At the HISS level, the point defect Hf_Y in cubic Y2O3 (Ia-3) (Y site in a shell of 6 O, mean radius 2.28 Å, charge states 0 and -1 with net moments of 1 μB and 0 μB respectively, the 0 state being metastable) (remark: a lower electronic state was found; the host also self-traps holes; such values missed their lab check) shows a vertical emission energy if radiative (hole capture at charge -1) of 4.74 eV.
At the RPBE//rev-vdW-DF2 level, the loss of one H atom from adsorbed HCHO to the Ru(0001) surface, leaving HCO* and H*, at an oxygen precoverage of 11.8 atoms per nm² (A = 1.02 nm²) (remark: not checked against measurements) shows a reaction energy (each species adsorbed separately) of -0.02 eV.
According to HSE06 on r2SCAN geometries, an O atom (bonded to 1 In, 1 Ga and 1 Zn; 3.17 Å from the defect) at an O vacancy (charge 0; the missing O was bonded to 2 In and 2 Ga; nearest metals Ga at 1.7 Å, In at 1.9 Å, Ga at 2.6 Å, In at 2.7 Å and Ga at 3.6 Å) in amorphous In-Ga-Zn-O (In:Ga:Zn = 2:3:1) (remark: such values missed their lab check; a learned potential made the glass) has a quadrupole coupling C_Q of ¹⁷O of 5.84 MHz.
At the G0W0@ωB97X-D3(BJ)//ωB97X-D3(BJ) level, gaseous Mo(C4H6)(CO)2 (name: (butadiene)dicarbonylmolybdenum) (remark: not checked against measurements) shows a binding energy of occupied level 7 (counted from the highest, with levels of like energy grouped) of 13.8 eV, a binding energy of occupied level 8 (counted from the highest, with levels of like energy grouped) of 14.3 eV, a binding energy of occupied level 9 (counted from the highest, with levels of like energy grouped) of 14.3 eV, a binding energy of occupied level 10 (counted from the highest, with levels of like energy grouped) of 14.9 eV, a binding energy of occupied level 11 (counted from the highest, with levels of like energy grouped) of 15.2 eV and a binding energy of occupied level 12 (counted from the highest, with levels of like energy grouped) of 17.0 eV.
According to r2SCAN, vacancy-assisted iron migration in Ta (Im-3m) (on the Ta sublattice, in a pair with one Ta vacancy) has a Bader charge of Fe (in the lowest state) of -0.85 e, a magnetic moment of Fe (in the lowest state) of 1.59 μB, a relaxation volume (in the lowest state) of -15.2 Å³ and a shortest Fe-Ta distance (in the lowest state) of 2.76 Å.
At the rev-vdW-DF2//r2SCAN+rVV10 level, the etch reaction PbF2(s) + NH3(g) → PbF2(NH3)(g) of PbF2 (bulk) (Fm-3m) (remark: only r2SCAN+rVV10 has a lab check's verdict) shows an overall reaction energy per atom removed of 1.41 eV.
According to LAK with a full core hole on r2SCAN geometries, an O atom (neighbours Zn at 1.94 Å (which has 4 O), Zn at 1.95 Å (5 O), Zn at 1.96 Å (4 O), Zn at 2.04 Å (4 O)) in amorphous In-Zn oxide (In:Zn = 1:3) (defect-free, quenched sample 7, 1 eV broadening, energy scale calibrated to ZnO's measured peak) (remark: not checked against measurements; a learned potential made the glass) has a peak cross-section of the O K-edge absorption (1st of 4 peaks) of 0.89 Mb, a peak cross-section of the O K-edge absorption (2nd of 4 peaks) of 0.89 Mb, a peak cross-section of the O K-edge absorption (3rd of 4 peaks) of 0.58 Mb and a peak cross-section of the O K-edge absorption (4th of 4 peaks) of 0.40 Mb.
According to r2SCAN on r2SCAN+rVV10 geometries, a W atom (in Cl4W; bonded to 4 Cl, and to 3 Cu of the surface) of the adsorbed product of the step WCl5 → WCl4* + Cl* on bare Cu(100) (coverage 0.99 per nm²) (remark: may be in another magnetic state; the product may have lower forms) has a Bader charge of W (ground state) of 1.47 e, a Bader charge of W (with the core hole, counting its charge) of 1.12 e, a local spin moment of W (ground state) of -0.01 μB, a local spin moment of W (with the core hole) of 1.82 μB and an adsorbate's gain of Bader electrons with the core hole (which overstates the charge transfer) of 1.22.
According to TASK, a Ga vacancy near the interface of SiO2 on GaN(1-100) (3.4 Å into the GaN from interface 2, at a site bonded to 4 N) (remark: one site in one model; the defect moves or rebonds away from this site; not converged with the cell's size; the same calculation in HSE06 missed its lab check) has an effective correlation energy U (charge +3) of 1.65 eV.
According to rev-vdW-DF2//r2SCAN+rVV10, the reaction Cl* + H* → HCl(g) (recombinative desorption) at neighbouring atoms of two dimers in one row (Si-Cl and Ge-H) on otherwise H-covered Si0.75Ge0.25(001)-2×1, strained to the lattice of Si (−1.0%) (2.36 nm² cell) (remark: not checked against measurements; one random arrangement of the alloy) has a reaction energy (to the separated products) of 2.77 eV, a reaction energy (to the adsorbed products, before desorption) of 2.57 eV and a desorption energy of the gaseous product of 0.20 eV.
At the DD-PBE0 on HSE06 geometries level, a Ca_Al-Mg_Al pair in aluminum nitride (AlN) (charge +1, spin 3/2, about Cs symmetry, nucleus: Ca with 5 N at 2.20 to 2.75 Å, part of the defect, 2.2 Å from the atom with the most spin) (remark: a state with opposed spins is lower; the ground state is unsure) shows a quadrupole coupling eQVzz/h of ⁴³Ca of 3.94 MHz and a net spin on the atom (in its Voronoi cell) of 0.141 electrons.
According to PBEsol on HSE06 geometries, an O vacancy (charge +2; 4.5 Å into the amorphous HfO2 from the SiO2/HfO2 interface nearest the channel's upper face; nearest its centre are O at 1.8 Å, O at 2.0 Å and O at 2.1 Å) in a stack of HfO2/SiO2 on Si(001) (remark: atoms' shifts narrowly missed their lab check; one small model of the interface; includes a wider rearrangement of the stack) has an initial-state O 1s binding-energy shift caused by the defect (one atom 3.9 Å from the defect's centre, the lower in value of 2 sorts there) of 0.10 eV, an initial-state O 1s binding-energy shift caused by the defect (one atom 3.9 Å from the defect's centre, the higher in value of 2 sorts there) of 0.33 eV, an initial-state Hf 4f binding-energy shift caused by the defect (one atom 3.9 Å from the defect's centre) of 0.12 eV and an initial-state Hf 4f binding-energy shift caused by the defect (one atom 4.0 Å from the defect's centre) of 0.19 eV.
At the PBEsol level, the band of the bend of SiH bonded to Ge and two Si (2 modes per cell) at the reacting site before the step H* + H* → H2(g) (at two bonded surface atoms (Ge-H and Ge-H)) on Si(110) with a chemisorbed hydrogen overlayer (simulation cell of 1.3 nm²) (remark: not checked against measurements) shows an infrared intensity (per cell, field normal to the surface) of 0.6 km/mol.
According to HSE06 on r2SCAN geometries, the recoil ejection of HfCl3 from the surface of initially bare amorphous HfO2, then modified (O replaced by 2 Cl: 5.0 per nm²) (kick along the outward normal to the group HfCl3 as a whole, which has 1 Hf-O and 2 Hf-Cl bonds to the surface and whose Hf lies 1.94 Å below the highest atom, 1.19 nm² cell at 0 K) (remark: not checked against measurements; a learned potential made the glass) has a frozen-atom removal energy (to take neutral HfCl3 far away with every atom frozen) of 6.68 eV.
At the r2SCAN level, an H atom (neighbours Ga at 1.57 Å (which has 3 O), Zn at 1.99 Å (4 O); nearest O at 2.41 and 2.82 Å) at an O vacancy holding one H (charge +1; as H on metal; the missing O was bonded to 1 Ga and 2 Zn; nearest metals Ga at 1.8 Å, Zn at 1.9 Å, Zn at 2.1 Å, Zn at 2.9 Å and Ga at 3.3 Å) in amorphous In-Ga-Zn-O (In:Ga:Zn = 2:1:3) (remark: such values missed their lab check, which had only other elements; a learned potential made the glass) shows a quadrupole coupling C_Q of ²H of 0.087 MHz and a field-gradient asymmetry η of 0.09.
At the optB86b-vdW on r2SCAN geometries level, the point defect Ga_Mo in molybdenum silicide (MoSi2) (I4/mmm) (remark: not checked against measurements; may not be converged with the cell's size) shows a solution energy (against bulk Ga and bulk Mo) of 4.38 eV.